First-principles data

1. NdAl3B4O12 (R32), neutral B-on-Al antisite defect (BAl), 40-atom cell, chemical potentials of the pure elements: SevenNet-l3i5+D3(BJ) (machine-learned potential) defect formation enthalpy ΔHf 4.09 eV
2. In5GaP6 (Cm), neutral In vacancy (VIn) (site 3 of 5), 36-atom cell, chemical potentials of the pure elements: r2SCAN meta-GGA defect formation enthalpy ΔHf 4.87 eV
3. Au3Ag2In3 (C2/m), neutral Au-on-In antisite defect (AuIn) (next to 3 Ag, 5 Au and 2 In), 24-atom cell, chemical potentials of the pure elements: r2SCAN+SOC (remark: doubtful: it includes the strain energy of another functional's geometry) defect formation enthalpy ΔHf 0.34 eV
4. Co8Ni (I4/mmm), neutral C interstitial (C_i), Ni-rich environment, 27 atoms per supercell: HSE06 hybrid DFT (remark: doubtful: it includes the strain energy of another functional's geometry) defect formation enthalpy ΔHf 3.04 eV
5. RbKTl2Cl4 (P2/m), neutral Cl interstitial (Cl_i), 32-atom cell, chemical potentials of the pure elements: DFT (PBEsol) defect formation enthalpy ΔHf 0.79 eV
6. MgNi4As2 (P4_2/mnm), neutral As vacancy (VAs), 28-atom cell, chemical potentials of the pure elements: HSE06 hybrid DFT (remark: doubtful: it includes the strain energy of another functional's geometry) defect formation enthalpy ΔHf 2.01 eV
7. Fr2ScInCl6 (Fm-3m), neutral Cl vacancy (VCl), 30-atom cell, chemical potentials of the pure elements: DFT (PBEsol) defect formation enthalpy ΔHf 3.67 eV
8. MgCdSSe (Pm), neutral Se vacancy (VSe) (next to 3 Cd and 1 Mg), 32-atom cell, chemical potentials of the pure elements: HSE06 hybrid DFT defect formation enthalpy ΔHf 3.16 eV